| Crystal | Symmetry | Method | Energy above hull [meV/atom] | Cohesive energy [eV/atom] | Density [g/cm³] |
|---|---|---|---|---|---|
| Cu3InTiS4 | P21/m | DFT-r2SCAN | 122 | 4.09 | 4.24 |